Simulation summary

r²SCAN predicts that Na3Sc3GeO8 (R-3m) has a formation energy from the elements of -2.85 eV/atom.